Compound  Space group  Functional  Remark  Mixing energy relative to SrAgAl6 and SrAgGa6 in the P4/mmm structure [meV atom⁻¹]
AgAlGa5Sr  P4mm, No. 99  HSE06 hybrid DFT  doubtful: the cell and its end members may not have kept one structure  12.36